At the DFT-r2SCAN level, a (100)-oriented surface of orthorhombic titanium platinum silicide TiPtSi₂ (space group Pmn2₁, orthorhombic) (t_film = 4.0 Å) (remark: doubtful: the reference from which the result counts may be unsound) shows a surface energy of 1.22 J/m².

According to DFT-r2SCAN, a (112̄0)-oriented surface of rhombohedral potassium thallium chloride KTlCl₂ (space group R3m, rhombohedral) (t_film = 8.7 Å) has an electron affinity χ of 1.51 eV.

At the r2SCAN+rVV10 level, a (100)-oriented surface of monoclinic BaMnAs₂O₈ (space group C2/m, monoclinic) (t_film = 4.0 Å) (remark: not the ground state) shows an electron affinity χ of 6.48 eV.

According to DFT-r2SCAN, rhombohedral Ti-Rh-Au compound Ti₃Rh₄Au (space group R3̄m, rhombohedral) has a cell length a of 4.369 Å, a c of 21.55 Å, a mass per unit volume of 10.52 g/cm³, an average nearest-neighbor distance of 2.560 Å and a separation of the closest pair of atoms of 2.436 Å.

At the DFT-r2SCAN level, a neutral Al vacancy defect (VAl) in trigonal lanthanum iron aluminum silicide La₃FeAl₃Si₂ (space group P31m, trigonal) (supercell of 27 atoms) shows an average nearest-neighbor outward relaxation at the defect site of 0.200 Å and a maximum host-atom displacement Δr_max of 0.302 Å.

At the DFT-PBEsol level, trigonal BaMgAg₂V₂O₈ (space group P3̄, trigonal) shows an elastic stiffness c13 of 60.94 GPa, an elastic stiffness c33 of 114.3 GPa, an elastic stiffness c44 of 32.10 GPa and a ν_VRH of 0.339.

According to GAM, a (0001)-oriented surface of trigonal titanium aluminum oxide Ti₆Al₂O (space group P3̄m1, trigonal) (t_film = 4.6 Å) (remark: doubtful: it includes the strain energy of another functional's geometry) has a surface energy of 2.72 J/m².

At the DFT-HSE06 level, orthorhombic Pd-Au compound Pd₅Au₃ (space group Cmmm, orthorhombic) shows a volume of 15.9 Å³/atom.

At the HSE12 level, tetragonal La-Y-Cd compound LaYCd₆ (space group P4/mmm, tetragonal) shows an elastic stiffness c33 of 80.36 GPa, an elastic stiffness c44 of 37.49 GPa, a ν_VRH of 0.291, a v_L (polycrystal) of 3.521 km s⁻¹, an isotropic aggregate V_S of 1.911 km s⁻¹ and a θ_D from elastic constants of 219.7 K.

According to PBEsol+DMFT, the neutral H interstitial (Hᵢ) in tetragonal cobalt nickel chromium sulfide CoNiCr₄S₈ (space group I4̄m2, tetragonal) (supercell of 28 atoms) has a max. long-lived d moment (PM state) of 2.796 μB and a highest instantaneous on-site magnetic moment of the d electrons of 3.114 μB.

At the mBEEF level, a (110) thin film of Mg-Sc-Au compound MgScAu₂ (about 9 Å thick, with copper in place of the outermost gold) shows an electron work function of 3.60 eV.

According to vdW-DF, a (101̄0)-oriented surface of hexagonal Sc-Au-Cu-Zn compound Sc₃Au₂CuZn₃ (space group P6̄2m, hexagonal) (t_film = 18.2 Å) (remark: doubtful: it includes the strain energy of another functional's geometry) has a surface energy of 1.57 J/m².

At the r2SCAN+D3(BJ) level, monoclinic Sn₃Se₂S₄ (space group Cm, monoclinic) (remark: doubtful) shows an electron band mass of 0.55 m0.

At the MACE-MPA-0 (machine-learned potential) level, a neutral Ca vacancy defect (VCa) in monoclinic CaB₂S₄ (space group Cc, monoclinic) (42-site supercell, all Δμ = 0 relative to the elemental phases) shows an energy of formation of 4.59 eV.

According to BLYP, tetragonal scandium niobium silicide ScNbSi (space group P4/nmm, tetragonal) (remark: doubtful: it includes the strain energy of another functional's geometry) has a ΔH_f of -0.54 eV atom⁻¹.

At the DFT-PBEsol level, rhombohedral Pb₄CdSTe₄ (space group R3̄m, rhombohedral) shows an electron band mass of 0.17 m0.

At the DFT-r2SCAN level, hexagonal Hf₄C₂SiGe (space group P6̄m2, hexagonal) shows a cell length a of 3.280 Å and a c of 13.42 Å.

According to rev-vdW-DF2, an O atom occupying a C lattice site (OC) in tetragonal HfZr₂CN₂ (space group I4/mmm, tetragonal) (substituted fraction x = 1/5) (remark: doubtful: it includes the strain energy of another functional's geometry) has a substitutional energy of -3.24 eV.

At the DFT-PBEsol level, a (010)-oriented surface of monoclinic Ag₅Te₂Se (space group C2/c, monoclinic) (t_film = 13.4 Å) shows a surface energy of 0.28 J/m².

At the r2SCAN+SOC level, an In atom occupying a Cd lattice site (InCd) in tetragonal cadmium(II) fluoride (CdF₂) (space group P4₂/mnm, tetragonal) (substituted fraction x = 1/8) shows a substitutional energy of 0.21 eV.

At the HSE12s level, the (001) surface of Sc5S2 (space group C2/c) (9.3 Å film) shows a computed band gap of 0.00 eV.

According to HISS, a (001) thin film of Nb-Rh compound NbRh (about 11 Å thick, with vanadium in place of the outermost niobium) (remark: doubtful) has an electron work function of 4.03 eV.

At the DFT (LDA) level, a Cl atom occupying a S lattice site (ClS) (site 2 of 2) in monoclinic In₇GaSe₆S₂ (space group Pm, monoclinic) (substituted fraction x = 1/4) shows a computed largest E_g near the Fermi energy of 0.358 eV and a computed energy separation between the highest filled and lowest empty states of 0.000 eV.

At the DFT-r2SCAN level, the (10-10) surface of Zr6AlAs2 (space group P-62m) (19.0 Å film) shows an average nearest-neighbor distance of 2.786 Å, a slab thickness between the outermost nuclei of 17.39 Å and a separation of the closest pair of atoms of 2.702 Å.